{"formula": "Si-H bond scission in SiH2(NH2)-H by HF2⁻ in aqueous solution, as a model of hydrogen-rich nitride or polysilazane", "case": "with 3 extra explicit water molecules and 1 M etchant, via an associative route", "xc": "LC-ωPBE-D3(BJ)/SMD//B3LYP-D4", "remark": "this method missed its lab check; probably overstates the barrier, as another protonated group would leave first", "free energy of activation ΔG_act (25 °C, max. rise from reactants or any prior minimum) [kJ/mol]": 73.7, "log10 of the pseudo-first-order Eyring rate constant per bond in s⁻¹ at 25 °C and 1 mol/L etchant": -0.1}
{"formula": "the aqueous cleavage of the Si-Ge bond of Si(OH)3-GeH3 (a cluster model of SiGe) by NH2O⁻", "case": "3 further explicit waters, etchant at 1 mol/L, associative path", "xc": "LC-ωPBE-D3(BJ)/SMD//B3LYP-D4", "remark": "this method missed its lab check; ωB97M-V's barriers for Ge and SiGe are far above those from measured etch rates", "free energy of activation ΔG_act (25 °C, max. rise from reactants or any prior minimum) [kJ/mol]": 45.8, "log10 of the pseudo-first-order Eyring rate constant per bond in s⁻¹ at 25 °C and 1 mol/L etchant": 4.8}